one F atom replacing one O atom in amorphous Ga-Zn oxide (Ga:Zn atomic ratio 5:1), O position with first-shell Ga at 1.81, 1.84 Å and Zn at 2.08 Å in the undefected host, EF at the CB minimum, (1/2)F2 and (1/2)O2 as energy references / HISS (remark: a learned potential made the glass; not checked against measurements; one site in one model) / formation energy in charge state +1 0.77 eV / formation energy in charge state -1 0.28 eV
PSG with a 1:8 P:Si atomic ratio (modeled as Si32P4O74), reaction P=O + NH3 → P(NH2)-OH of one molecule with one P=O bond, 3 typical bonds, averaged / r2SCAN on r2SCAN+rVV10 geometries (remark: barely checked against measurements; the glass is a bond-switching model; probably about 0.2 eV too low, to judge by coupled cluster on molecules) / ETS (vs. free gas + empty glass) 1.70 eV
amorphous InGaZnO4, O atom (bonded to 2 In and 2 Zn; 3.44 Å from the defect) at interstitial H (charge -1; as a hydroxyl; nearest metals Zn at 2.4 Å, Zn at 2.4 Å, Zn at 2.5 Å, In at 2.7 Å and Ga at 2.8 Å) / LAK on r2SCAN geometries (remark: such values missed their lab check; a learned potential made the glass; metals trap two of the electrons, and in HSE06 such forms are almost never as stable as charge +1; includes a lasting rearrangement of the glass) / ¹⁷O quadrupolar coupling constant C_Q 1.07 MHz
bare C54-TiSi2(001), O atom (in CO; bonded to C) of reacted CoCp(CO)2 (split into C5H5Co (on Si and Ti), CO (on Ti) and CO (on Si and Ti)), coverage 0.64 per nm² / r2SCAN ΔSCF on r2SCAN+rVV10 geometries (remark: its lab check passed, but had no case like this; the thin slab distorts; the surface is metastable, as it has a lower form; other products may be lower) / O 1s core-electron binding energy (CEBE) from EF on a scale anchored to one measured line 532.21 eV
an isolated pair of neutral Sb and Cs atoms, lowest electronic state found, relative to the separate atoms / scalar-relativistic PBE0 (remark: not checked against measurements) / interaction energy at a separation of 2.4 Å 1.519 eV / interaction energy at a separation of 2.6 Å 0.543 eV / interaction energy at a separation of 2.8 Å -0.372 eV / interaction energy at a separation of 3 Å -0.833 eV
a vacancy of S in free-standing monolayer GeS (puckered) / hybrid DFT (HSE06) (remark: the defect holds the carrier little better than the perfect sheet does; an unsure charge correction; such values missed their lab check) / charge-state transition level (2+/+) referenced to the VBM -0.36 eV / charge-state transition level (2+/+) under the CBM 2.82 eV / charge-state transition energy E(+2/+1) on the absolute vacuum scale -5.95 eV / charge-state transition level (-/2-) referenced to the VBM 2.61 eV / charge-state transition level (-/2-) under the CBM -0.15 eV / charge-state transition energy E(-1/-2) on the absolute vacuum scale -2.98 eV
an isolated pair of neutral Al and Br atoms, lowest electronic state found, relative to the separate atoms / scalar-relativistic PBE0 (remark: not checked against measurements) / interaction energy at a separation of 0.2 Å 8656.9 eV / interaction energy at a separation of 0.25 Å 5416.2 eV / interaction energy at a separation of 0.3 Å 3531.5 eV / interaction energy at a separation of 0.35 Å 2396.7 eV / interaction energy at a separation of 0.4 Å 1694.9 eV / interaction energy at a separation of 0.45 Å 1244.0 eV
cubic gallium(III) antimonide, C in an interstitial position / DD-RSH-CAM (remark: an unsure finite-size correction; a lower state may be missing; not converged with the cell's size; this method missed its lab check on levels) / E_ZPL (hole capture, initial charge -1) 0.69 eV
non-crystalline In–Ga–Zn oxide with [In]:[Ga]:[Zn] = 2:1:1, In atom (bonded to 5 O; to 4 O without the defect; 2.53 Å from the defect) at interstitial H (charge -1; as a hydroxyl; nearest metals In at 2.5 Å, In at 2.7 Å, Zn at 2.7 Å, In at 2.8 Å and Ga at 3.0 Å) / HSE06 on r2SCAN geometries (remark: such values missed their lab check, which had only other elements; a learned potential made the glass; metals trap two of the electrons, and in HSE06 such forms are almost never as stable as charge +1; includes a lasting rearrangement of the glass) / C_Q(¹¹⁵In) 148 MHz
layered hexagonal (held flat) GaN with La on 33.3% of the cation sites, stress-free, one quasi-random Ga32La16N48 cell / DFT (r2SCAN) (remark: not checked against measurements) / cell parameter a 3.579 angstrom / cell length c 5.436 angstrom
one N atom replacing one O atom in amorphous Ga-Zn oxide (Ga:Zn atomic ratio 1:1), O site, d(Ga–O) = 1.84, 1.86 Å and d(Zn–O) = 1.94 Å in the defect-free cell / DD-PBE0 (remark: a learned potential made the glass; not checked against measurements, and a related check on crystals missed; one site in one model) / charge-state transition level (+/-) under the CBM 1.66 eV / charge-state transition level (+/-) referenced to the VBM 2.15 eV
zinc blende Al0.75Sc0.25N with Be on 6.25% of the cation sites and compensating vacancies on 2.08% of the N sites, stress-free, one quasi-random Al33Sc12Be3N47 cell / DFT (LDA) (remark: not checked against measurements) / energy difference from the wurtzite phase, E − E_wurtzite 88.6 meV per formula unit
the aqueous cleavage of the Si-Si bond of SiH2(OH)-SiH(SiH3)2 (a cluster model of silicon) by OH⁻, 3 further explicit waters, etchant at 1 mol/L, direct path with no adduct / DLPNO-CCSD(T)/CBS//B3LYP-D4 plus ωB97M-V/SMD solvation (remark: this method missed its lab check; the change with temperature is unreliable) / per-bond log10 TST rate (rate in s⁻¹) for 1 M etchant at T = 80 °C 0.3
dissociation of Ga(O)H into GaO and H in the gas phase / B2GP-PLYP-D3(BJ)//ωB97X-D3(BJ) (remark: not checked against measurements) / BDE at 0 K 3.17 eV
IrTe2 (P-3m1) / DFT-PBEsol (remark: without dispersion, so weakly bound layers or chains may lie too far apart) / unit-cell edge length a 3.937 angstrom / cell length c 5.330 angstrom; vs measured: a = 3.93, c = 5.393 Å (CdI2 type)
amorphous Al2O3 on an amorphous InGaZn4O7 substrate, O atom (bonded to 2 Zn at 1.92 to 2.04 Å and 1 In at 2.04 Å; 6.6 Å into the amorphous InGaZn4O7 from the interface) in a stack / PBEsol ΔSCF on HSE06 geometries (remark: atoms' shifts narrowly missed their lab check; one small model of the interface) / O 1s core-level shift with respect to the mean binding energy in the a-InGaZn4O7 interior -0.33 eV / initial-state contribution to the O 1s core-level shift relative to the mean line inside the amorphous InGaZn4O7 -0.33 eV / screening contribution to the O 1s binding energy shift relative to the average in the amorphous InGaZn4O7 interior 0.00 eV